Calculated properties

| compound | symmetry | case | method | result |
|---|---|---|---|---|
| Au$_4$Cr | I4/m, No. 87 | -0.5% axial strain in the [100] direction | PBE | c 4.097 Å; crystallographic density D$_x$ 16.05 g/cc; ⟨d$_{NN}$⟩ 2.878 Å; minimum first-shell distance around Cr 2.889 Å; largest Cr–ligand distance in the first coordination shell 2.912 Å; mean ε$_{trans}$ 0.208 % |
| NbTaK$_2$O$_6$ | P4/mmm, No. 123 | +3% axial strain in the [100] direction | LDA | c 7.873 Å; crystallographic density D$_x$ 5.897 g/cc; ⟨d$_{NN}$⟩ 2.143 Å; minimum first-shell distance around O 1.968 Å; largest O–ligand distance in the first coordination shell 2.036 Å; mean ε$_{trans}$ -0.420 % |
| Sn4S7Se | R3m | -0.8% biaxial strain in the (10-10) plane | LDA | c 17.58 Å; crystallographic density D$_x$ 4.764 g/cc; ⟨d$_{NN}$⟩ 2.561 Å; minimum first-shell distance around S 2.547 Å; largest S–ligand distance in the first coordination shell 2.570 Å; perpendicular strain ε$_⊥$ along the (10$\bar{1}$0) normal 0.480 % |
| Ga$_2$SeS | P$\bar{6}$m2, No. 187 | -0.8% axial strain in the [11$\bar{2}$0] direction | PBE+D3(BJ) | c 15.68 Å; crystallographic density D$_x$ 4.516 g/cc; ⟨d$_{NN}$⟩ 2.413 Å; minimum first-shell distance around Ga 2.375 Å; largest Ga–ligand distance in the first coordination shell 2.459 Å; mean ε$_{trans}$ 0.193 % |
| LaSiGeTaO$_8$ | I$\bar{4}$m2, No. 119 | biaxially strained by +1.5% in the (100) plane | PBEsol | c 6.224 Å; crystallographic density D$_x$ 6.018 g/cc; ⟨d$_{NN}$⟩ 1.810 Å; minimum first-shell distance around O 1.678 Å; largest O–ligand distance in the first coordination shell 1.780 Å; perpendicular strain ε$_⊥$ along the (100) normal -0.828 % |
| SnPb$_4$S$_3$Se$_2$ | I4mm, No. 107 | -0.5% axial strain in the [100] direction | r²SCAN | c 30.30 Å; crystallographic density D$_x$ 7.263 g/cc; ⟨d$_{NN}$⟩ 2.891 Å; minimum first-shell distance around Sn 2.738 Å; largest Sn–ligand distance in the first coordination shell 3.267 Å; mean ε$_{trans}$ 0.163 % |
| SiGe | R$\bar{3}$m, No. 166 | +2% axial strain in the [11$\bar{2}$0] direction | PBEsol | c 19.20 Å; crystallographic density D$_x$ 3.854 g/cc; ⟨d$_{NN}$⟩ 2.398 Å; minimum first-shell distance around Ge 2.409 Å; largest Ge–ligand distance in the first coordination shell 2.443 Å; mean ε$_{trans}$ -0.424 % |
| Ti3Ta3Al2C4 | P-3m1 | -1.6% biaxial strain in the (11-20) plane | PBE | c 18.63 Å; crystallographic density D$_x$ 8.526 g/cc; ⟨d$_{NN}$⟩ 2.246 Å; minimum first-shell distance around C 2.064 Å; largest C–ligand distance in the first coordination shell 2.220 Å; perpendicular strain ε$_⊥$ along the (11$\bar{2}$0) normal 0.836 % |
| AlGa$_5$InSb$_7$ | R3m, No. 160 | biaxially strained by +1.6% in the (10$\bar{1}$0) plane | PBE | c 77.37 Å; crystallographic density D$_x$ 5.034 g/cc; ⟨d$_{NN}$⟩ 2.720 Å; minimum first-shell distance around In 2.808 Å; largest In–ligand distance in the first coordination shell 2.890 Å; perpendicular strain ε$_⊥$ along the (10$\bar{1}$0) normal -0.936 % |
| In$_2$Sc$_2$YN$_5$ | R$\bar{3}$m, No. 166 | biaxially strained by +0.5% in the (11$\bar{2}$0) plane | PBEsol | c 39.49 Å; crystallographic density D$_x$ 6.415 g/cc; ⟨d$_{NN}$⟩ 2.298 Å; minimum first-shell distance around N 2.257 Å; largest N–ligand distance in the first coordination shell 2.353 Å; perpendicular strain ε$_⊥$ along the (11$\bar{2}$0) normal -0.294 % |
| NbTaAg$_2$O$_6$ | R3, No. 146 | biaxially strained by -2% in the (11$\bar{2}$0) plane | PBE | c 13.70 Å; crystallographic density D$_x$ 7.915 g/cc; ⟨d$_{NN}$⟩ 2.025 Å; minimum first-shell distance around O 1.909 Å; largest O–ligand distance in the first coordination shell 2.146 Å; perpendicular strain ε$_⊥$ along the (11$\bar{2}$0) normal 2.170 % |
| MgZn4S3Se2 | R3m | -1.2% uniaxial strain along [1-100] | PBE | c 48.77 Å; crystallographic density D$_x$ 4.074 g/cc; ⟨d$_{NN}$⟩ 2.399 Å; minimum first-shell distance around S 2.353 Å; largest S–ligand distance in the first coordination shell 2.471 Å; mean ε$_{trans}$ 0.367 % |